Simulation summary

We ran optB88-vdW//rev-vdW-DF2 on the reaction CH3CCH* + O* → CH2CCH* + OH* on W(110) (remark: not checked against measurements) and found that its reaction energy for separately adsorbed reactants and products is 1.42 eV.
When the etch step (*Ge)2(*SiCl)GeCl + H(g) → (*Ge)(*SiCl)GeHCl + *Ge• (H• breaking the Ge-Ge back bond) on Si₀.₅Ge₀.₅(100)-(2×1):Cl (one Cl per dimer atom) (at a site with one Ge that starts bonded to Cl at 2.16, Ge at 2.44, Ge at 2.45 and Si at 2.47 Å, whose 2.45 Å bond breaks, 1.22 nm² cell) is calculated with HSE06-D3(BJ)//r2SCAN+rVV10 (remark: not checked against measurements; one random arrangement of the alloy), the reaction energy from separated reactants to product is -0.88 eV and the energy change on forming the product from the separated reactants at the most favourable site identified is -0.92 eV.
When the reaction H(g) + H* → H2(g) (abstraction by a radical) at a surface Ge atom on hydrogen-terminated Ge(110) surface (1.36 nm² cell) is calculated with HSE06-D3(BJ)//r2SCAN+rVV10 with a ωB97M-V cluster correction (remark: not checked against measurements), the ΔE_rxn from the separated reactants to the separated products is -1.44 eV, the energy of reaction from isolated reactants to adsorbed products, before any product desorbs is -1.48 eV and the desorption energy of the gaseous product is 0.04 eV.
We ran r2SCAN+rVV10 on the etch step (*O)2SnF2 + H2O(g) → (*O)SnF2(OH) + *OH (H2O breaking the Sn-O back bond; once the site has reacted with 1 HF; Sn in place of the reacting Si atom; the site also has a dative bond to *OH) on hydroxylated (101) face of α-cristobalite (SiO₂) bearing 4.9 Q³ silanols per nm² (1.63 nm² cell) (remark: not checked against measurements; other bonds change too) and found that its energy change on forming the product from the separated reactants at the most favourable site identified is -0.54 eV.
When the reaction N-H* + Ru(PhEt)(Et-chd) → N-Ru(Et-chd)(PhEt·H)* (Ru(PhEt)(Et-chd) = (1-ethyl-1,4-cyclohexadiene)(ethylbenzene)ruthenium) at a full inhibitor layer of acetylacetone (enol) (bound by Hacac + NH2* → C5H7O2* + NH3; 3.4 per nm²), less one molecule per cell, on a-Si₃N₄ with 4.3 NH₂/nm² and 4.3 NH/nm² (1.16 nm² cell) is calculated with HSE06-D3(BJ)//r2SCAN+rVV10 (remark: not checked against measurements; its edge-sharing tetrahedra may be unusually reactive; one patch of a glass that a learned potential made; the slab has a lower form), the reaction energy to the adsorbed products, relative to the separated reactants is 2.13 eV.
When the reaction MoH2Cp2* → MoHCp2* + H* on Mo(321) is calculated with optB88-vdW//rev-vdW-DF2 (remark: this method puts whole depositions too far uphill), the reaction energy for separately adsorbed reactants and products is -1.01 eV.
We ran ωB97M-V//r2SCAN+rVV10 on the reaction Hf(OtBu)4 → Hf(OtBu)3* + OtBu* (Hf(OtBu)4 = tetrakis(tert-butoxo)hafnium) on hydroxylated monoclinic ZrO2(-111), with 4.5 bridging OH per nm² (1.33 nm² cell) (remark: not checked against measurements) and found that its reaction energy to the adsorbed products, relative to the separated reactants is -2.21 eV.
We ran r2SCAN+rVV10 on the reaction O-H* + HfCl4 → O-HfCl3* + HCl at a full inhibitor layer of aniline (bound by aniline + OH* → C6H6N* + H2O; 4.5 per nm²), less one molecule per cell, on amorphous Al2O3 with 7.2 OH per nm² (1.11 nm² cell) (remark: not checked against measurements; one patch of a glass that a learned potential made; the slab has a lower form) and found that its ΔE_rxn (separated reactants → separated products) is -0.68 eV.
When the reaction [C4H9S]* + Hf(OtBu)4 → OtBu* + [C4H9S]Hf(OtBu)3* (Hf(OtBu)4 = tetrakis(tert-butoxo)hafnium) at a full inhibitor layer of butanethiol (bound by BuSH → C4H9S* + ½ H2; 6.1 per nm²), less one molecule per cell, on bare Cu(111) (1.48 nm² cell) is calculated with r2SCAN+rVV10 (remark: not checked against measurements; a product has no bond to the surface, and might desorb; a surface atom is drawn up, over an unknown barrier), the reaction energy to the adsorbed products, relative to the separated reactants is 2.32 eV.
We ran rev-vdW-DF2 on the decomposition of chemisorbed or physisorbed SiClF to surface-bound SiCl and F on Si/Ti-terminated Ti₅Si₃(0001) (remark: not checked against measurements; the program warned about an electronic state) and found that its reaction energy for separately adsorbed reactants and products is -0.66 eV.
We ran rev-vdW-DF2 on the surface reaction CH₃C(CH₃)O(ads) → CH₃CCH₃(ads) + O(ads) on C49-TiSi₂(021) with Si termination (lattice parameters a < c < b) (remark: not checked against measurements; the surface itself rearranges) and found that its reaction energy for separately adsorbed reactants and products is -0.58 eV.
When the etch step *RuCl2 + *Cl → RuCl3(g) (the Ru is an adatom, and takes Cl from the terrace) on Ru(0001) + 1.0 Cl nm⁻² (terrace) (1.01 nm² cell) is calculated with r2SCAN+rVV10 (remark: not checked against measurements; the open-shell product is less sure), the energy of reaction with the products at infinite separation is 6.23 eV and the product desorption energy from the most stable adsorption geometry found is 5.12 eV.
We ran RPBE//rev-vdW-DF2 on the dissociation of CH₃CHC* into CH₂CHC* and H* on the Si-terminated HfSi(210) surface (lattice parameters b < c < a) (remark: not checked against measurements) and found that its reaction energy for separately adsorbed reactants and products is 0.31 eV.
We ran r2SCAN+rVV10 on the etch step *OH + *OH → *O + H2O(g) (H2O forming from OH and a neighbouring OH; once the site has reacted with 2 HF) on bare amorphous HfO2 (1.19 nm² cell) (remark: not checked against measurements; one patch of a glass that a learned potential made; other bonds change too; the initial surface may have a lower form) and found that its reaction energy to the separated products, at the best site found is 1.10 eV.
When the reaction BH2* → BH* + H* (decomposition of an adsorbed fragment; the group's H moves to a surface Si atom that is three or more bonds from its site, and its B atom bonds to a surface Si atom that is two bonds from its site) at the two atoms of one dimer (Si-BH2 and Si-H) on otherwise bare Si(001)-(2×1) with one P atom immediately beneath the site (2.36 nm² cell) is calculated with r2SCAN+rVV10 (remark: not checked against measurements; the surface rearranged as it relaxed), the reaction energy ΔE is 0.14 eV and the reaction energy to the product at the most stable site found is -0.47 eV.
When the conversion of adsorbed Rh(CH₃)F₅ and adsorbed hydrogen into adsorbed RhF₅ and adsorbed CH₄ on Rh(111) is calculated with r2SCAN+rVV10//rev-vdW-DF2 (remark: this method puts whole depositions too far uphill; the energy of spin polarization is rev-vdW-DF2's; the slab's lower magnetic state isn't used), the reaction energy for separately adsorbed reactants and products is -0.78 eV.
We ran RPBE//rev-vdW-DF2 on the reaction Al(N(CH3)2)2(iPr-amd)* → Al(N(CH3)2)2* + iPr-amd* on Al/Co-terminated CoAl(110) (iPr-amd: N,N'-diisopropylacetamidinate) (remark: this method puts whole depositions too far uphill) and found that its reaction energy for separately adsorbed reactants and products is 0.08 eV.
When SiF₃N(CH₃)₂* → N(CH₃)₂* + SiF₃* on Si-terminated CoSi₂(111) is calculated with rev-vdW-DF2 (remark: not checked against measurements), the reaction energy for separately adsorbed reactants and products is -0.67 eV.
When CH₂C(CH₂)N* → CH₂CN* + CH₂* on Si-terminated NiSi₂(111) is calculated with optB88-vdW//rev-vdW-DF2 (remark: not checked against measurements), the reaction energy for separately adsorbed reactants and products is 1.20 eV.
When the loss of one N(CH₃)₂ ligand from Al(N(CH₃)₂)3F* to form Al(N(CH₃)₂)2F* + N(CH₃)₂* on the Al-terminated Al₃Ti(110) facet is calculated with r2SCAN+rVV10//rev-vdW-DF2 (remark: this method puts whole depositions too far uphill), the reaction energy for separately adsorbed reactants and products is -0.99 eV.
We ran r2SCAN+rVV10//rev-vdW-DF2 on cleavage of hydrogen from surface-bound SiHI₂, with SiI₂ and H both staying adsorbed, on tetragonal WSi₂(112) terminated by silicon (remark: not checked against measurements; a pose with a barely broken bond is lower) and found that its reaction energy for separately adsorbed reactants and products is -0.50 eV.
We ran RPBE//rev-vdW-DF2 on the conversion of adsorbed CH₃ and adsorbed oxygen into adsorbed CH₂ and adsorbed OH on Ni(111) (remark: not checked against measurements) and found that its reaction energy for separately adsorbed reactants and products is 0.30 eV.
We ran PBE0-D3(BJ) on r2SCAN+rVV10 geometries on the reaction Al-N + H2 → Al-H + H-N of one molecule with one Al-N bond in amorphous AlN network (at one 1.97 Å bond picked as typical, with the attacked Al bonded to 4 N, and the leaving N to 4 Al at angles of 89°, 107° and 112° to the bond) (remark: the same calculation in r2SCAN+rVV10 missed its lab check on reaction energies; a learned potential made the glass; other bonds change too; the search is unsure in glasses with a metal) and found that its reaction energy ΔE referenced to the isolated molecule and the bare glass, negative if favorable is 0.69 eV.
We ran r2SCAN+rVV10//rev-vdW-DF2 on the reaction Ta(CH3)Cl2* → TaCl2* + CH3* on Al-terminated Al3Ta(110) (remark: this method puts whole depositions too far uphill) and found that its reaction energy for separately adsorbed reactants and products is 0.34 eV.